ordered Hf0.5Zr0.5O2 [No. 7], complex of a F atom occupying an O lattice site and a La atom occupying a Hf lattice site (FO–LaHf), polar orthorhombic phase, Hf and Zr in alternate (001) planes, charge 0, on the O site with 2 Hf at 2.04 to 2.13 Å and 1 Zr at 2.17 Å, atom: O with 1 Zr at 2.03 Å, 1 Hf at 2.06 Å and 1 La at 2.21 Å, 2.2 Å from the defect / PBEsol ΔSCF on r2SCAN geometries (remark: such values missed their lab check) / core-level O 1s binding-energy shift (relative to the same site in the perfect crystal): -0.22 eV / core-level O 1s binding-energy shift (relative to the mean over O's sites in the perfect crystal): -0.44 eV
gas-phase protolysis PtH(CH3)(cod) + H2 → PtH2(cod) + CH4, cod: 1,5-cyclooctadiene / ωB97M-V//ωB97X-D3(BJ) (remark: this method missed its lab check on activation energies) / transition-state enthalpy at 298 K (relative to the separated reactants, singlet path, step 2 of 2): 99.3 kJ/mol
4H-SiC, complex of a P atom occupying a Si lattice site and a Si vacancy (PSi–VSi), 4H polytype, charge -1, Cs symmetry, local vibrational mode: the highest of 2, mainly a stretch of C-P / PBEsol at r2SCAN's lattice / harmonic wavenumber: 1011 cm-1
pre-reactive complex in the gas-phase reaction of Ga(CH3)3 with (CH3)2NNH2 forming Ga(CH3N(CH3)NH)(CH3)2 and CH4, 2S+1 = 1 / PW6B95-D3(BJ)//ωB97X-D3(BJ) (remark: not checked against measurements) / enthalpy at 298 K relative to the separated reactants: -77.4 kJ/mol
heterostructure of monolayer WSe2 on polar monolayer CuBiP2Se6, commensurate 2×2 on 1×1 cell with the polar layer strained, its dipole moment away from WSe2, contact on the side without Cu / r2SCAN+rVV10 (remark: not checked against measurements) / interlayer binding energy: 16.14 meV/Å² / interlayer spacing between the facing atomic planes: 3.440 Å / electrostatic potential step (vacuum above minus below): -0.277 V / electron transfer from the polar layer to WSe2: 0.05 ×10¹² cm⁻²
the transition state of the gas-phase insertion SiCl4 + SiHCl → SiHCl2SiCl3, singlet path / ωB97X-D3(BJ) / magnitude of the imaginary frequency: 226 cm-1 / total Hirshfeld charge on the first reactant's atoms: 0.00 e
atomic Cl adsorbed on Ni/Si-terminated NiSi(111) precovered with 1.9 dmap per nm², 1.54 nm² cell, dmap: 1-dimethylamino-2-propoxide / r2SCAN+rVV10//rev-vdW-DF2 (remark: the same calculation in rev-vdW-DF2 missed its lab check on clean surfaces; the layer has a lower arrangement that the search missed; the clean surface's cell may differ in width) / change in adsorption energy from the clean surface (positive if weaker): -0.04 eV
α-In2Se3-type monolayer Ga2S2Se (S-Ga-S-Ga-Se, bottom to top), polar form = fourfold metal below, reversed form = fourfold metal above, evaluated at the polar form's lattice / LDA (remark: not checked against measurements) / valence band maximum relative to the vacuum above: -5.370 eV / conduction band minimum relative to the vacuum above: -3.558 eV
the gas-phase ligand exchange Sc(CH3)Br2 + Al(CH3)3 → Sc(CH3)2Br + Al(CH3)2Br / PW6B95-D3(BJ)//ωB97X-D3(BJ) (remark: not checked against measurements) / reaction enthalpy at 298 K: 59.1 kJ/mol
reaction Mo((CH3)3CN)2(N(CH3)2)2(g) + 8 O3(g) → Mo(s) + 12 CO2(g) + 15 H2(g) + 2 N2(g) / RPBE//rev-vdW-DF2 (remark: this method missed its lab check, putting depositions too far uphill) / electronic reaction energy: -54.04 eV / reaction free energy with each gas at 1 bar (200 °C): -68.67 eV / reaction free energy with each gas at 1 bar (300 °C): -71.16 eV / reaction free energy with each gas at 1 bar (400 °C): -73.68 eV
C-type Y2O3, Sc atom occupying an Y lattice site (ScY), lowest-energy configuration for each charge state / HSE06 (remark: the supercell may bias an open shell's anisotropy; not checked against measurements) / slope of the formation energy with tensile biaxial strain in the (001) plane (charge -1, Fermi level at the valence band top, minimum over orientations): 40 meV/% / slope of the formation energy with tensile biaxial strain in the (001) plane (charge -1, Fermi level at the valence band top, maximum over orientations): 42 meV/% / slope of the formation energy with tensile strain under uniaxial stress along [110] (charge -1, Fermi level at the valence band top, minimum over orientations): -3 meV/% / slope of the formation energy with tensile strain under uniaxial stress along [110] (charge -1, Fermi level at the valence band top, maximum over orientations): 34 meV/%
low-cristobalite SiO2 (101) facet terminated by single silanols at 4.9/nm², C atom (in a molecule with no bond to the surface; bonded to 3 H and O; one of 3 alike) of intact adsorbed B(OMe)3, at a coverage of 0.61/nm² / r2SCAN on r2SCAN+rVV10 geometries / Bader charge of C (ground state): 0.45 e / Bader charge of C (with the core hole, counting its charge): -0.57 e / adsorbate's gain of Bader electrons with the core hole (which overstates the charge transfer): 0.06 / range of the initial-state C 1s shifts over the like atoms (highest less lowest): 0.28 eV
Co diffusion along the (10-13)[1-210] symmetric tilt grain boundary in hcp Ru / r2SCAN (remark: this method missed its lab check) / segregation energy from its most stable site in bulk Ru (negative if bound): -0.36 eV
polar o-ZrO2 with 6.25% of the cations replaced by Sn, (001)-oriented film at -2% biaxial strain, single Zr30Sn2O64 special quasirandom structure / LDA (remark: not checked against measurements) / mean static permittivity (at fixed strain): 22.8 / static permittivity normal to the film (at fixed strain): 24.8 / mean optical permittivity: 5.48 / static permittivity along the long axis a (at fixed strain): 19.6 / static permittivity along b (at fixed strain): 23.9 / static permittivity along the polar axis c (at fixed strain): 24.8
Al(CH3)2Cl on aluminum-terminated D0₂₃-structured ZrAl3(110) / r2SCAN+rVV10//rev-vdW-DF2 (remark: the same calculation in rev-vdW-DF2 missed its lab check; some starts fell apart, so it may be short-lived) / adsorption energy (negative if bound): -1.62 eV / formation energy (against Al(s), CH4(g), HCl(g) and H2(g)): -1.39 eV
ZrSiO4 [No. 141], complex of a F atom occupying an O lattice site and a La atom occupying a Zr lattice site (FO–LaZr), charge -1, spin 1/2, about Cs symmetry, nucleus: O with 1 Si at 1.62 Å and 2 Zr at 2.06 to 2.35 Å, 2.35 Å from the atom with the most spin / HSE06 (remark: this charge is never the stable one) / isotropic ¹⁷O hyperfine coupling a: 1.18 MHz / axial ¹⁷O hyperfine coupling b (A∥ = a + 2b): -1.02 MHz / quadrupole coupling eQVzz/h of ¹⁷O: -3.03 MHz / field-gradient asymmetry η: 0.39 / net spin on the atom (in its Voronoi cell): 0.013 electrons / net p spin on the atom (in its PAW sphere): 0.001 electrons
TiO2(101) (anatase, clean surface), Br atom (bonded to H, and to Ti of the surface) of intact adsorbed HBr, at a coverage of 0.86/nm² / PBEsol ΔSCF on r2SCAN+rVV10 geometries (remark: its lab check passed, but had no case like this; at best metastable, as a reacted form is lower) / core-level Br 3d5/2 binding energy (from the vacuum level of the adsorbate-free surface, calibrated to one measured line): 76.68 eV
step AlI* → Al* + I* on the Al/Co-terminated CoAl(110) surface with an O precoverage of 6.6 nm⁻², 0.91 nm² of surface per periodic cell / harmonic transition-state theory on optB88-vdW//rev-vdW-DF2 (remark: the same calculation in rev-vdW-DF2 missed its lab check on clean surfaces' barriers) / log10 of the forward rate constant in s⁻¹ (200 °C): 3.5 / log10 of the forward rate constant in s⁻¹ (300 °C): 5.1 / log10 of the forward rate constant in s⁻¹ (400 °C): 6.2 / log10 of the backward rate constant in s⁻¹ (300 °C, per site at unit coverages): 8.4
splitting of the silicon model compound Si(SiH3)F2-SiH3 at the Si-Si bond by the F⁻ anion in water, plus 2 explicit H2O, etchant conc. 1 M, proceeding associatively / DLPNO-CCSD(T)/CBS//B3LYP-D4 plus ωB97M-V/SMD solvation (remark: this method missed its lab check) / Gibbs energy of the product complex relative to the separated reactants (25 °C): -137.9 kJ/mol
amorphous indium-zinc oxide (5:1 In:Zn), In atom (bonded to 6 O; 3.89 Å from the defect) at interstitial H (charge -1; as a hydroxyl; nearest metals In at 2.6 Å, In at 2.7 Å, In at 2.7 Å, In at 3.0 Å and In at 3.1 Å) / LAK on r2SCAN geometries (remark: such values missed their lab check, which had only other elements; a learned potential made the glass; it may ionize in a larger cell; metals trap two of the electrons, and in HSE06 such forms are almost never as stable as charge +1; includes a lasting rearrangement of the glass) / quadrupole coupling C_Q of ¹¹⁵In: 141 MHz
Ge_2O≡Ge dangling bond near the Ge(001)/HfO2 interface, 0.4 Å into the Ge from interface 2, the lower (001) face of Ge against HfO2, total charge 0, reaction: Ge-H + H′2 → Ge-H′ + HH′ / RPBE (remark: one path at one site in one model; an end point may not be fully relaxed; the path dips below its start; not checked against measurements) / reaction energy (final less initial state): 0.00 eV
a shorted capacitor of polar (Pca21) Hf0.5Zr0.5O2 (111) between Ru(0001) electrodes, 6 cation planes thick, ordered alloy, hcp Ru strained to fit the film, abrupt single-domain model, polarization counted from cubic fluorite, with Mo in place of the metal of the electrode's first plane at its top interface, polarized toward the top interface / r2SCAN+rVV10 (remark: not checked against measurements) / out-of-plane electric field in the film (negative if it opposes the polarization): -3.2 MV/cm
a single In adatom on Al(110) / PBEsol (remark: the same calculation in r2SCAN+rVV10 missed its lab check on metal adatoms) / adsorption energy from the free atom (negative if bound): -3.159 eV
(111) surface of iridium with 25% of its fcc hollows occupied by oxygen in a 2×2 superstructure, surface O atom (bonded to Ir, and to Al of the adsorbate; 0.9 Å above the adsorbate-free surface's top heavy atom) beside reacted AlH3(NMe3) (split into C3H11AlN (on Ir and O) and H (on Ir)), at a coverage of 0.98/nm² / r2SCAN ΔSCF on r2SCAN+rVV10 geometries (remark: its lab check passed, but had no case like this; other products may be lower) / core-level O 1s binding energy (from the Fermi level, calibrated to one measured line): 528.49 eV